DFT results

| crystal | system | theory | remark | result |
|---|---|---|---|---|
| Sr-doped polar orthorhombic HfO2 (Pca2₁) with Sr on 3.12% of cation sites and charge-compensating vacancies on 1.56% of O sites | (001) layer strained biaxially by +1%, random alloy modelled by a single Hf31SrO63 SQS, no domain walls, long axis as 1 and polarization direction as 3, fluorite taken as the nonpolar reference | LDA | not checked against measurements | stiffness matrix element C11 370 GPa; stiffness matrix element C22 384 GPa; stiffness matrix element C33 367 GPa; stiffness matrix element C23 123 GPa; stiffness matrix element C13 117 GPa; stiffness matrix element C12 138 GPa |
| polar orthorhombic (Pca21) Hf0.5Zr0.5O2 with Ti on 6.25% of the cation sites | (111) film at -1% biaxial strain, one quasi-random Hf15Zr15Ti2O64 cell, single domain, axis 1 the long one and 3 along the polarization as counted from fluorite | r2SCAN+rVV10 | not checked against measurements | stiffness matrix element C11 400 GPa; stiffness matrix element C22 404 GPa; stiffness matrix element C33 387 GPa; stiffness matrix element C23 130 GPa; stiffness matrix element C13 115 GPa; stiffness matrix element C12 157 GPa |
| polar orthorhombic (Pca21) Hf0.25Zr0.75O2 with Gd on 12.5% of the cation sites and compensating vacancies on 3.12% of the O sites | stress-free, one quasi-random Zr21Hf7Gd4O62 cell, single domain, axis 1 the long one and 3 along the polarization as counted from fluorite | r2SCAN+rVV10 | not checked against measurements; the polar phase is strongly distorted; a more distorted form of the stress-free polar phase is lower; linear only in small strains | stiffness matrix element C11 306 GPa; stiffness matrix element C22 387 GPa; stiffness matrix element C33 369 GPa; stiffness matrix element C23 125 GPa; stiffness matrix element C13 85 GPa; stiffness matrix element C12 110 GPa |
| w-Al0.67Sc0.33N:Ga with Ga at 16.7% of cation sites | (0001) film, equibiaxial strain 0%, one SQS realization (Al24Sc16Ga8N48), single polarization domain | PBEsol | not checked against measurements | stiffness matrix element C11 290 GPa; stiffness matrix element C12 146 GPa; stiffness matrix element C13 129 GPa; stiffness matrix element C33 197 GPa; stiffness matrix element C44 90 GPa |
| w-Al0.67Sc0.33N:La with La at 16.7% of cation sites | (0001) film, equibiaxial strain -1%, one SQS realization (Al24Sc16La8N48), single polarization domain | LDA | not checked against measurements | stiffness matrix element C11 204 GPa; stiffness matrix element C12 131 GPa; stiffness matrix element C13 120 GPa; stiffness matrix element C33 196 GPa; stiffness matrix element C44 64 GPa |
| zinc- and hafnium-codoped wurtzite GaN, with 25% and 25% of cation sites occupied, respectively | fully relaxed, single Ga24Zn12Hf12N48 SQS, single domain | LDA | not checked against measurements | stiffness matrix element C11 275 GPa; stiffness matrix element C12 141 GPa; stiffness matrix element C13 129 GPa; stiffness matrix element C33 202 GPa; stiffness matrix element C44 70 GPa |
| Gd-doped polar orthorhombic Hf0.5Zr0.5O2 (Pca2₁) with Gd on 6.25% of cation sites and charge-compensating vacancies on 1.56% of O sites | (111) layer strained biaxially by +1%, random alloy modelled by a single Hf15Zr15Gd2O63 SQS, no domain walls, long axis as 1 and polarization direction as 3, fluorite taken as the nonpolar reference | LDA | not checked against measurements | stiffness matrix element C11 369 GPa; stiffness matrix element C22 380 GPa; stiffness matrix element C33 372 GPa; stiffness matrix element C23 126 GPa; stiffness matrix element C13 119 GPa; stiffness matrix element C12 149 GPa |
| polar orthorhombic (Pca21) Hf0.5Zr0.5O2 with Al on 12.5% of the cation sites and Ta on 12.5% of the cation sites | stress-free, one quasi-random Hf12Zr12Al4Ta4O64 cell, single domain, axis 1 the long one and 3 along the polarization as counted from fluorite | r2SCAN+rVV10 | not checked against measurements | stiffness matrix element C11 231 GPa; stiffness matrix element C22 366 GPa; stiffness matrix element C33 350 GPa; stiffness matrix element C23 114 GPa; stiffness matrix element C13 43 GPa; stiffness matrix element C12 86 GPa |
| w-AlN:Sc with Sc at 8.33% of cation sites | (0001) film, equibiaxial strain -1%, one SQS realization (Al44Sc4N48), single polarization domain | PBEsol | not checked against measurements | stiffness matrix element C11 366 GPa; stiffness matrix element C12 152 GPa; stiffness matrix element C13 119 GPa; stiffness matrix element C33 331 GPa; stiffness matrix element C44 101 GPa |
| ferroelectric orthorhombic (Pca2_1) ZrO2 with 3.12% uncompensated oxygen vacancies (per O site) | epitaxial (111) film, -2% in-plane biaxial strain, Zr32O62 supercell, single domain, 1 = long axis, 3 = direction of P with fluorite as reference | LDA | not checked against measurements | stiffness matrix element C11 427 GPa; stiffness matrix element C22 382 GPa; stiffness matrix element C33 299 GPa; stiffness matrix element C23 124 GPa; stiffness matrix element C13 139 GPa; stiffness matrix element C12 195 GPa |
| polar orthorhombic (space group No. 29) ZrO2 co-substituted with La (3.12% of cation sites) and Gd (3.12% of cation sites) plus compensating O-site vacancies (1.56% of O sites) | cell and ions relaxed to zero stress, single Zr30LaGdO63 SQS cell, single-domain state, 1 along the long axis, 3 along P measured from the fluorite phase | LDA | not checked against measurements | stiffness matrix element C11 378 GPa; stiffness matrix element C22 362 GPa; stiffness matrix element C33 351 GPa; stiffness matrix element C23 122 GPa; stiffness matrix element C13 124 GPa; stiffness matrix element C12 156 GPa |
| zinc- and silicon-codoped wurtzite AlN, with 12.5% and 12.5% of cation sites occupied, respectively | fully relaxed, single Al36Zn6Si6N48 SQS, single domain | r²SCAN | not checked against measurements | stiffness matrix element C11 388 GPa; stiffness matrix element C12 135 GPa; stiffness matrix element C13 104 GPa; stiffness matrix element C33 381 GPa; stiffness matrix element C44 113 GPa |
| polar orthorhombic (Pca21) ZrO2 with Al on 6.25% of the cation sites and Ta on 6.25% of the cation sites | (001) film at 0% biaxial strain, one quasi-random Zr28Al2Ta2O64 cell, single domain, axis 1 the long one and 3 along the polarization as counted from fluorite | r2SCAN+rVV10 | not checked against measurements | stiffness matrix element C11 323 GPa; stiffness matrix element C22 377 GPa; stiffness matrix element C33 382 GPa; stiffness matrix element C23 128 GPa; stiffness matrix element C13 95 GPa; stiffness matrix element C12 121 GPa |
| w-GaN:Er with Er at 4.17% of cation sites | fully relaxed, single Ga46Er2N48 SQS, single domain | LDA | not checked against measurements | stiffness matrix element C11 346 GPa; stiffness matrix element C12 137 GPa; stiffness matrix element C13 107 GPa; stiffness matrix element C33 374 GPa; stiffness matrix element C44 90 GPa |
| w-GaN:Lu with Lu at 8.33% of cation sites | (0001) film, equibiaxial strain 0%, one SQS realization (Ga44Lu4N48), single polarization domain | r²SCAN | not checked against measurements | stiffness matrix element C11 327 GPa; stiffness matrix element C12 132 GPa; stiffness matrix element C13 106 GPa; stiffness matrix element C33 339 GPa; stiffness matrix element C44 89 GPa |
| w-GaN:Y with Y at 8.33% of cation sites | (0001) film, equibiaxial strain 0%, one SQS realization (Ga44Y4N48), single polarization domain | PBEsol | not checked against measurements | stiffness matrix element C11 305 GPa; stiffness matrix element C12 129 GPa; stiffness matrix element C13 104 GPa; stiffness matrix element C33 313 GPa; stiffness matrix element C44 81 GPa |
| w-Zn0.67Mg0.33O containing uncompensated V_O at 6.25% of the O sites | fully relaxed, single Zn32Mg16O45 SQS, single domain | LDA | not checked against measurements | stiffness matrix element C11 203 GPa; stiffness matrix element C12 114 GPa; stiffness matrix element C13 101 GPa; stiffness matrix element C33 186 GPa; stiffness matrix element C44 45 GPa |
| wurtzite Al0.67Sc0.33N with B on 16.7% of the cation sites | (0001) film at -1% biaxial strain, one quasi-random Al24Sc16B8N48 cell, single domain | LDA | not checked against measurements | stiffness matrix element C11 286 GPa; stiffness matrix element C12 159 GPa; stiffness matrix element C13 133 GPa; stiffness matrix element C33 210 GPa; stiffness matrix element C44 89 GPa |
| w-GaN:La with La at 25% of cation sites | fully relaxed, single Ga36La12N48 SQS, single domain | r2SCAN+rVV10 | not checked against measurements | stiffness matrix element C11 221 GPa; stiffness matrix element C12 113 GPa; stiffness matrix element C13 101 GPa; stiffness matrix element C33 246 GPa; stiffness matrix element C44 53 GPa |
| wurtzite Al0.67Sc0.33N in which Ca replaces 8.33% of the cations and O replaces 8.33% of the anions | fully relaxed, single Al28Sc16Ca4N44O4 SQS, single domain | HSE06 | not checked against measurements | stiffness matrix element C11 271 GPa; stiffness matrix element C12 143 GPa; stiffness matrix element C13 127 GPa; stiffness matrix element C33 197 GPa; stiffness matrix element C44 93 GPa |
| polar orthorhombic ZrO2 (space group Pca2_1) with 6.25% of the cations replaced by La and 6.25% by Ta | (001) layer strained biaxially by +2%, random alloy modelled by a single Zr28La2Ta2O64 SQS, no domain walls, long axis as 1 and polarization direction as 3, fluorite taken as the nonpolar reference | LDA | not checked against measurements | stiffness matrix element C11 276 GPa; stiffness matrix element C22 356 GPa; stiffness matrix element C33 322 GPa; stiffness matrix element C23 115 GPa; stiffness matrix element C13 87 GPa; stiffness matrix element C12 97 GPa |
| wurtzite Ga0.75Sc0.25N with O on 6.25% of the anion sites and compensating vacancies on 2.08% of the cation sites | stress-free, one quasi-random Ga35Sc12N45O3 cell, single domain | PBEsol | not checked against measurements | stiffness matrix element C11 271 GPa; stiffness matrix element C12 128 GPa; stiffness matrix element C13 111 GPa; stiffness matrix element C33 238 GPa; stiffness matrix element C44 71 GPa |
| zinc- and titanium-codoped wurtzite GaN, with 16.7% and 16.7% of cation sites occupied, respectively | (0001) film, equibiaxial strain +2%, one SQS realization (Ga32Zn8Ti8N48), single polarization domain | r²SCAN | not checked against measurements | stiffness matrix element C11 285 GPa; stiffness matrix element C12 110 GPa; stiffness matrix element C13 101 GPa; stiffness matrix element C33 277 GPa; stiffness matrix element C44 85 GPa |
| Bi-doped polar orthorhombic Hf0.5Zr0.5O2 (Pca2₁) with Bi on 12.5% of cation sites and charge-compensating vacancies on 3.12% of O sites | cell and ions relaxed to zero stress, single Hf14Zr14Bi4O62 SQS cell, single-domain state, 1 along the long axis, 3 along P measured from the fluorite phase | r2SCAN+rVV10 | not checked against measurements | stiffness matrix element C11 295 GPa; stiffness matrix element C22 325 GPa; stiffness matrix element C33 325 GPa; stiffness matrix element C23 113 GPa; stiffness matrix element C13 93 GPa; stiffness matrix element C12 120 GPa |